Relaxed structures from a DFT study of C2H4 adsorbed on hydroxylated monoclinic HfO2(001), with 7.6 bridging OH per nm²

They can include metastable forms and reference structures, such as a clean host or a free molecule. Learned potentials proposed many of the starting structures, and made any amorphous part.

A slab (C2H20Hf32O72), relaxed in r2SCAN+rVV10 with the first 36 atoms held:
126
Lattice="10.179 0 0 0 10.3684 0 0 0 32" pbc="T T F"
H 3.292 1.962 5
H 8.381 1.962 5.001
H 3.289 7.146 5
H 8.379 7.145 5
O 3.831 1.323 5.473
O 8.92 1.323 5.473
O 3.829 6.508 5.472
O 8.919 6.507 5.472
H 0.565 0.193 5.641
H 5.654 0.192 5.641
H 0.564 5.377 5.64
H 5.653 5.374 5.643
O 4.339 3.885 5.775
O 9.429 3.885 5.775
O 4.34 9.069 5.774
O 9.429 9.069 5.774
O 1.188 0.791 6.1
O 6.277 0.791 6.099
O 1.187 5.975 6.099
O 6.276 5.973 6.1
Hf 2.993 4.966 6.691
Hf 8.083 4.966 6.691
Hf 2.994 10.15 6.691
Hf 8.083 10.15 6.691
Hf 5.069 2.405 6.925
Hf 10.159 2.406 6.925
Hf 5.069 7.59 6.924
Hf 10.158 7.59 6.924
O 1.733 3.438 7.218
O 6.823 3.437 7.218
O 1.733 8.621 7.218
O 6.823 8.621 7.218
O 3.591 1.225 8.029
O 8.681 1.225 8.029
O 3.591 6.409 8.028
O 8.681 6.409 8.028
O 4.034 3.887 8.312
O 9.123 3.887 8.311
O 4.035 9.072 8.311
O 9.122 9.072 8.314
O 0.813 1.646 8.837
O 5.905 1.642 8.835
O 0.814 6.829 8.836
O 5.904 6.828 8.834
Hf 2.463 2.771 9.202
Hf 7.553 2.771 9.202
Hf 2.463 7.956 9.202
Hf 7.551 7.957 9.204
Hf 4.702 0.216 9.657
Hf 9.789 0.218 9.656
Hf 4.698 5.402 9.654
Hf 9.789 5.402 9.654
O 1.297 4.258 9.945
O 6.386 4.258 9.946
O 1.302 9.449 9.939
O 6.389 9.443 9.952
O 3.131 1.327 10.598
O 8.218 1.327 10.6
O 3.129 6.511 10.596
O 8.219 6.512 10.597
O 3.62 3.839 10.876
O 8.711 3.837 10.874
O 3.626 9.022 10.875
O 8.712 9.025 10.882
O 0.359 0.899 11.538
O 5.453 0.904 11.537
O 0.357 6.082 11.534
O 5.453 6.09 11.53
Hf 2.053 4.947 11.818
Hf 7.145 4.949 11.817
Hf 2.055 10.13 11.817
Hf 7.151 10.136 11.828
Hf 4.282 2.397 12.272
Hf 9.375 2.4 12.275
Hf 4.294 7.585 12.27
Hf 9.376 7.585 12.272
O 0.86 3.506 12.627
O 5.941 3.514 12.625
O 0.876 8.668 12.6
O 5.958 8.691 12.629
O 2.702 1.278 13.171
O 7.803 1.286 13.179
O 2.721 6.461 13.166
O 7.797 6.47 13.171
O 3.169 3.945 13.441
O 8.258 3.951 13.43
O 3.178 9.129 13.435
O 8.272 9.144 13.457
O 4.985 1.763 14.264
O 10.077 1.772 14.282
O 5.003 6.943 14.274
O 10.094 6.936 14.262
Hf 1.675 2.76 14.546
Hf 6.755 2.763 14.537
Hf 1.685 7.933 14.524
Hf 6.769 7.952 14.547
Hf 3.743 0.213 14.788
Hf 8.83 0.233 14.827
Hf 3.75 5.396 14.789
Hf 8.834 5.399 14.783
O 0.482 4.404 15.34
O 5.572 4.4 15.347
O 0.493 9.569 15.262
O 5.566 9.587 15.334
O 2.401 1.294 15.721
O 7.414 1.276 15.709
O 2.398 6.469 15.713
O 7.493 6.477 15.718
H 1.089 10.18 15.739
H 1.106 5.024 15.772
H 6.194 5.011 15.793
H 6.187 10.226 15.75
O 2.919 3.847 16.001
O 8.017 3.838 15.982
O 2.909 9.03 15.997
O 8.009 9.032 16.017
H 3.469 3.198 16.446
H 8.597 3.193 16.397
H 8.553 8.364 16.443
H 3.451 8.382 16.453
H 0.334 2.51 17.585
H 1.11 0.194 17.844
C 9.826 1.712 17.855
C 0.07 0.46 18
H 8.79 1.974 18.039
H 9.57 10.038 18.298

A slab (C2H20Hf32O72), relaxed in r2SCAN+rVV10 with the first 36 atoms held:
126
Lattice="10.179 0 0 0 10.3684 0 0 0 32" pbc="T T F"
H 3.292 1.962 5
H 8.381 1.962 5.001
H 3.289 7.146 5
H 8.379 7.145 5
O 3.831 1.323 5.473
O 8.92 1.323 5.473
O 3.829 6.508 5.472
O 8.919 6.507 5.472
H 0.565 0.193 5.641
H 5.654 0.192 5.641
H 0.564 5.377 5.64
H 5.653 5.374 5.643
O 4.339 3.885 5.775
O 9.429 3.885 5.775
O 4.34 9.069 5.774
O 9.429 9.069 5.774
O 1.188 0.791 6.1
O 6.277 0.791 6.099
O 1.187 5.975 6.099
O 6.276 5.973 6.1
Hf 2.993 4.966 6.691
Hf 8.083 4.966 6.691
Hf 2.994 10.15 6.691
Hf 8.083 10.15 6.691
Hf 5.069 2.405 6.925
Hf 10.159 2.406 6.925
Hf 5.069 7.59 6.924
Hf 10.158 7.59 6.924
O 1.733 3.438 7.218
O 6.823 3.437 7.218
O 1.733 8.621 7.218
O 6.823 8.621 7.218
O 3.591 1.225 8.029
O 8.681 1.225 8.029
O 3.591 6.409 8.028
O 8.681 6.409 8.028
O 4.034 3.887 8.312
O 9.123 3.887 8.312
O 4.033 9.072 8.313
O 9.125 9.072 8.312
O 0.816 1.643 8.835
O 5.903 1.645 8.836
O 0.815 6.827 8.834
O 5.904 6.829 8.836
Hf 2.463 2.771 9.203
Hf 7.553 2.771 9.202
Hf 2.461 7.956 9.203
Hf 7.553 7.956 9.202
Hf 4.699 0.218 9.656
Hf 9.792 0.217 9.657
Hf 4.699 5.402 9.654
Hf 9.788 5.402 9.655
O 1.297 4.258 9.947
O 6.387 4.258 9.946
O 6.391 9.449 9.94
O 1.3 9.443 9.952
O 3.129 1.327 10.6
O 8.221 1.326 10.598
O 3.129 6.512 10.597
O 8.219 6.511 10.596
O 3.622 3.837 10.875
O 8.71 3.839 10.877
O 3.623 9.025 10.882
O 8.716 9.022 10.876
O 0.364 0.904 11.537
O 5.449 0.899 11.538
O 0.364 6.09 11.531
O 5.447 6.082 11.534
Hf 2.056 4.949 11.817
Hf 7.143 4.946 11.818
Hf 2.061 10.136 11.828
Hf 7.144 10.129 11.817
Hf 4.287 2.399 12.275
Hf 9.372 2.397 12.272
Hf 4.287 7.584 12.272
Hf 9.383 7.585 12.271
O 0.852 3.514 12.626
O 5.949 3.506 12.628
O 0.869 8.691 12.629
O 5.965 8.668 12.601
O 2.715 1.285 13.179
O 7.792 1.278 13.172
O 2.708 6.469 13.171
O 7.811 6.46 13.166
O 8.259 3.944 13.442
O 3.169 3.95 13.431
O 8.268 9.129 13.436
O 3.183 9.143 13.457
O 4.989 1.772 14.283
O 10.076 1.762 14.265
O 5.006 6.934 14.262
O 10.094 6.943 14.274
Hf 1.667 2.763 14.537
Hf 6.766 2.76 14.547
Hf 6.775 7.933 14.525
Hf 1.681 7.951 14.548
Hf 3.741 0.232 14.827
Hf 8.833 0.213 14.788
Hf 3.745 5.398 14.784
Hf 8.841 5.396 14.79
O 0.482 4.399 15.349
O 5.571 4.403 15.341
O 0.477 9.586 15.335
O 5.581 9.565 15.265
O 2.328 1.276 15.709
O 7.495 1.297 15.722
O 2.405 6.478 15.719
O 7.489 6.47 15.714
H 6.175 10.17 15.749
H 1.104 5.007 15.799
H 6.195 5.023 15.774
H 1.098 10.223 15.752
O 2.927 3.837 15.983
O 8.008 3.848 16.002
O 2.919 9.032 16.016
O 7.997 9.031 15.998
H 3.504 3.194 16.404
H 8.558 3.198 16.445
H 3.465 8.367 16.444
H 8.537 8.383 16.456
H 5.401 2.504 17.604
H 6.228 0.205 17.854
C 4.732 1.69 17.869
C 5.183 0.448 18.011
H 3.689 1.928 18.052
H 4.521 10.009 18.305

A slab (C2H20Hf32O72), relaxed in r2SCAN+rVV10 with the first 36 atoms held:
126
Lattice="10.179 0 0 0 10.3684 0 0 0 32" pbc="T T F"
H 3.292 1.962 5
H 8.381 1.962 5.001
H 3.289 7.146 5
H 8.379 7.145 5
O 3.831 1.323 5.473
O 8.92 1.323 5.473
O 3.829 6.508 5.472
O 8.919 6.507 5.472
H 0.565 0.193 5.641
H 5.654 0.192 5.641
H 0.564 5.377 5.64
H 5.653 5.374 5.643
O 4.339 3.885 5.775
O 9.429 3.885 5.775
O 4.34 9.069 5.774
O 9.429 9.069 5.774
O 1.188 0.791 6.1
O 6.277 0.791 6.099
O 1.187 5.975 6.099
O 6.276 5.973 6.1
Hf 2.993 4.966 6.691
Hf 8.083 4.966 6.691
Hf 2.994 10.15 6.691
Hf 8.083 10.15 6.691
Hf 5.069 2.405 6.925
Hf 10.159 2.406 6.925
Hf 5.069 7.59 6.924
Hf 10.158 7.59 6.924
O 1.733 3.438 7.218
O 6.823 3.437 7.218
O 1.733 8.621 7.218
O 6.823 8.621 7.218
O 3.591 1.225 8.029
O 8.681 1.225 8.029
O 3.591 6.409 8.028
O 8.681 6.409 8.028
O 4.034 3.887 8.313
O 9.124 3.888 8.312
O 4.035 9.072 8.312
O 9.123 9.071 8.313
O 0.815 1.644 8.835
O 5.905 1.642 8.835
O 0.815 6.827 8.835
O 5.904 6.827 8.834
Hf 2.463 2.771 9.203
Hf 7.553 2.772 9.202
Hf 2.463 7.955 9.202
Hf 7.551 7.956 9.204
Hf 4.701 0.217 9.656
Hf 9.789 0.218 9.655
Hf 4.699 5.402 9.655
Hf 9.789 5.402 9.655
O 1.297 4.258 9.947
O 6.386 4.257 9.947
O 1.299 9.443 9.945
O 6.388 9.442 9.95
O 3.131 1.327 10.597
O 8.219 1.327 10.597
O 3.129 6.511 10.597
O 8.219 6.512 10.597
O 3.621 3.84 10.878
O 8.711 3.838 10.873
O 3.625 9.022 10.876
O 8.712 9.024 10.882
O 0.362 0.902 11.533
O 5.452 0.904 11.536
O 0.359 6.086 11.536
O 5.452 6.09 11.532
Hf 2.054 4.948 11.82
Hf 7.145 4.949 11.818
Hf 2.055 10.131 11.818
Hf 7.148 10.134 11.825
Hf 4.284 2.399 12.273
Hf 9.377 2.4 12.27
Hf 4.292 7.585 12.273
Hf 9.377 7.585 12.275
O 0.861 3.506 12.626
O 5.944 3.513 12.626
O 0.866 8.684 12.62
O 5.956 8.691 12.63
O 2.705 1.279 13.17
O 7.804 1.286 13.171
O 2.717 6.464 13.17
O 7.8 6.469 13.172
O 3.17 3.946 13.442
O 8.26 3.95 13.429
O 3.175 9.129 13.436
O 8.268 9.14 13.452
O 4.988 1.763 14.267
O 10.082 1.764 14.271
O 5.003 6.942 14.276
O 10.089 6.943 14.272
Hf 1.673 2.758 14.547
Hf 6.763 2.761 14.537
Hf 1.68 7.94 14.538
Hf 6.771 7.946 14.55
Hf 3.749 0.209 14.786
Hf 8.832 0.225 14.81
Hf 3.749 5.396 14.791
Hf 8.837 5.393 14.787
O 0.493 4.412 15.326
O 5.574 4.397 15.347
O 0.491 9.582 15.317
O 5.572 9.585 15.334
O 2.399 1.284 15.717
O 7.42 1.262 15.698
O 2.392 6.466 15.715
O 7.49 6.47 15.721
H 1.112 10.205 15.749
H 6.196 10.226 15.742
H 1.114 5.037 15.758
H 6.196 5.009 15.791
O 2.927 3.84 16.003
O 8.03 3.822 15.98
O 2.922 9.024 15.992
O 8.018 9.029 16.011
H 3.505 3.194 16.417
H 8.6 3.184 16.426
H 3.46 8.383 16.461
H 8.56 8.371 16.453
H 10.063 0.306 17.704
H 1.194 2.383 17.719
C 9.609 1.255 17.975
C 0.147 2.375 17.998
H 8.561 1.231 18.247
H 9.892 3.32 18.308

A slab (C2H20Hf32O72), relaxed in r2SCAN+rVV10 with the first 36 atoms held:
126
Lattice="10.179 0 0 0 10.3684 0 0 0 32" pbc="T T F"
H 3.292 1.962 5
H 8.381 1.962 5.001
H 3.289 7.146 5
H 8.379 7.145 5
O 3.831 1.323 5.473
O 8.92 1.323 5.473
O 3.829 6.508 5.472
O 8.919 6.507 5.472
H 0.565 0.193 5.641
H 5.654 0.192 5.641
H 0.564 5.377 5.64
H 5.653 5.374 5.643
O 4.339 3.885 5.775
O 9.429 3.885 5.775
O 4.34 9.069 5.774
O 9.429 9.069 5.774
O 1.188 0.791 6.1
O 6.277 0.791 6.099
O 1.187 5.975 6.099
O 6.276 5.973 6.1
Hf 2.993 4.966 6.691
Hf 8.083 4.966 6.691
Hf 2.994 10.15 6.691
Hf 8.083 10.15 6.691
Hf 5.069 2.405 6.925
Hf 10.159 2.406 6.925
Hf 5.069 7.59 6.924
Hf 10.158 7.59 6.924
O 1.733 3.438 7.218
O 6.823 3.437 7.218
O 1.733 8.621 7.218
O 6.823 8.621 7.218
O 3.591 1.225 8.029
O 8.681 1.225 8.029
O 3.591 6.409 8.028
O 8.681 6.409 8.028
O 4.035 3.887 8.312
O 9.123 3.887 8.314
O 4.034 9.072 8.312
O 9.124 9.072 8.311
O 0.815 1.644 8.835
O 5.904 1.643 8.834
O 0.815 6.827 8.835
O 5.905 6.827 8.834
Hf 2.463 2.771 9.203
Hf 7.551 2.772 9.204
Hf 2.462 7.955 9.202
Hf 7.552 7.956 9.202
Hf 4.698 0.218 9.656
Hf 9.789 0.218 9.655
Hf 4.701 5.402 9.656
Hf 9.789 5.402 9.655
O 1.298 4.259 9.946
O 1.297 9.442 9.947
O 6.386 9.441 9.947
O 6.388 4.258 9.95
O 3.129 1.327 10.597
O 8.219 1.328 10.598
O 3.13 6.511 10.597
O 8.219 6.511 10.596
O 3.624 3.839 10.877
O 8.712 3.84 10.882
O 3.621 9.024 10.877
O 8.712 9.023 10.874
O 0.36 0.903 11.535
O 5.452 0.906 11.533
O 0.362 6.087 11.533
O 5.452 6.088 11.536
Hf 2.055 4.947 11.818
Hf 7.147 4.95 11.825
Hf 2.054 10.132 11.821
Hf 7.145 10.134 11.818
Hf 4.291 2.401 12.273
Hf 9.377 2.401 12.275
Hf 4.284 7.583 12.273
Hf 9.377 7.584 12.27
O 0.865 3.502 12.622
O 5.955 3.507 12.63
O 0.861 8.691 12.627
O 5.944 8.697 12.627
O 2.716 1.28 13.17
O 7.8 1.284 13.172
O 2.706 6.464 13.17
O 7.805 6.47 13.17
O 3.175 3.945 13.437
O 3.17 9.13 13.442
O 8.26 9.135 13.43
O 8.268 3.955 13.452
O 5.003 1.757 14.276
O 10.089 1.758 14.272
O 4.989 6.947 14.267
O 10.083 6.948 14.271
Hf 1.68 2.757 14.539
Hf 1.673 7.944 14.547
Hf 6.763 7.945 14.537
Hf 6.771 2.763 14.55
Hf 3.749 0.213 14.79
Hf 8.836 0.209 14.788
Hf 3.749 5.394 14.786
Hf 8.833 5.409 14.809
O 0.489 4.398 15.322
O 5.572 4.401 15.333
O 0.493 9.597 15.327
O 5.573 9.58 15.347
O 2.393 1.283 15.716
O 7.491 1.287 15.721
H 6.196 5.042 15.742
O 7.421 6.446 15.698
O 2.4 6.47 15.717
H 1.111 5.019 15.755
H 1.114 10.221 15.759
H 6.196 10.191 15.793
O 2.921 3.842 15.993
O 8.017 3.846 16.01
O 2.928 9.027 16.003
O 8.03 9.006 15.981
H 3.506 8.382 16.417
H 8.597 8.368 16.429
H 3.459 3.2 16.463
H 8.558 3.188 16.453
H 9.984 5.527 17.7
H 1.217 7.537 17.732
C 9.578 6.497 17.977
C 0.171 7.578 18.011
H 8.53 6.521 18.247
H 9.963 8.542 18.327
